ZnCrP2O7 (P-1), at 300 K
functional: r2SCAN+U
single-grain lattice thermal conductivity κ$_{l}$ (a axis, 100 nm grain): 2.3 W/m-K
lattice contribution to the thermal conductivity along b within one grain of size 100 nm: 3.0 W/m-K
intragranular κ$_{lat}$ along the c axis (grain size 100 nm): 1.9 W/m-K

CaCr$_{2}$Se$_{4}$ (P2/m), T = 300 K
functional: r2SCAN
single-grain lattice thermal conductivity κ$_{l}$ (a axis, 100 nm grain): 5.0 W/m-K
lattice contribution to the thermal conductivity along b within one grain of size 100 nm: 7.0 W/m-K
intragranular κ$_{lat}$ along the c axis (grain size 100 nm): 3.2 W/m-K

LaNiB$_{3}$O$_{7}$ (Cmme), T = 300 K
functional: r2SCAN+U
single-grain lattice thermal conductivity κ$_{l}$ (a axis, 100 nm grain): 7.8 W/m-K
lattice contribution to the thermal conductivity along b within one grain of size 100 nm: 7.3 W/m-K
intragranular κ$_{lat}$ along the c axis (grain size 100 nm): 6.0 W/m-K

ordered Cs1.5Rb0.5KBi (P3m1, No. 156), at a temperature of 300 K
functional: r2SCAN+rVV10
single-grain lattice thermal conductivity κ$_{l}$ (a axis, 100 nm grain): 0.34 W/m-K
lattice contribution to the thermal conductivity along b within one grain of size 100 nm: 0.34 W/m-K
intragranular κ$_{lat}$ along the c axis (grain size 100 nm): 0.38 W/m-K

LiSrGaN$_{2}$ (C2/m), T = 600 K
functional: r2SCAN
single-grain lattice thermal conductivity κ$_{l}$ (a axis, 100 nm grain): 1.5 W/m-K
lattice contribution to the thermal conductivity along b within one grain of size 100 nm: 1.3 W/m-K
intragranular κ$_{lat}$ along the c axis (grain size 100 nm): 1.4 W/m-K

Rb6AlSb3 (P21/m), at 300 K
functional: r2SCAN+rVV10
single-grain lattice thermal conductivity κ$_{l}$ (a axis, 100 nm grain): 0.31 W/m-K
lattice contribution to the thermal conductivity along b within one grain of size 100 nm: 0.40 W/m-K
intragranular κ$_{lat}$ along the c axis (grain size 100 nm): 0.32 W/m-K

K2Zn(SeO3)2 (R-3m), at 300 K
functional: r2SCAN
single-grain lattice thermal conductivity κ$_{l}$ (a axis, 100 nm grain): 1.9 W/m-K
lattice contribution to the thermal conductivity along b within one grain of size 100 nm: 1.9 W/m-K
intragranular κ$_{lat}$ along the c axis (grain size 100 nm): 0.96 W/m-K

LaBiO$_{2}$Se (P2$_{1}$/m), T = 600 K
functional: r2SCAN
single-grain lattice thermal conductivity κ$_{l}$ (a axis, 100 nm grain): 0.76 W/m-K
lattice contribution to the thermal conductivity along b within one grain of size 100 nm: 1.9 W/m-K
intragranular κ$_{lat}$ along the c axis (grain size 100 nm): 1.4 W/m-K

LiSmEu2O4 (Pnma), at 600 K
functional: r2SCAN
single-grain lattice thermal conductivity κ$_{l}$ (a axis, 100 nm grain): 1.1 W/m-K
lattice contribution to the thermal conductivity along b within one grain of size 100 nm: 2.0 W/m-K
intragranular κ$_{lat}$ along the c axis (grain size 100 nm): 1.0 W/m-K

La$_{6}$RhO$_{12}$ (R$\bar{3}$), T = 600 K
functional: r2SCAN
single-grain lattice thermal conductivity κ$_{l}$ (a axis, 100 nm grain): 1.6 W/m-K
lattice contribution to the thermal conductivity along b within one grain of size 100 nm: 1.6 W/m-K
intragranular κ$_{lat}$ along the c axis (grain size 100 nm): 1.8 W/m-K

β-boron oxide (Cmc2$_{1}$), T = 600 K
functional: r2SCAN
single-grain lattice thermal conductivity κ$_{l}$ (a axis, 100 nm grain): 28 W/m-K
lattice contribution to the thermal conductivity along b within one grain of size 100 nm: 22 W/m-K
intragranular κ$_{lat}$ along the c axis (grain size 100 nm): 26 W/m-K

Na$_{2}$ZnBr$_{4}$ (Pnma), T = 300 K
functional: r2SCAN+rVV10
single-grain lattice thermal conductivity κ$_{l}$ (a axis, 100 nm grain): 0.47 W/m-K
lattice contribution to the thermal conductivity along b within one grain of size 100 nm: 0.60 W/m-K
intragranular κ$_{lat}$ along the c axis (grain size 100 nm): 0.83 W/m-K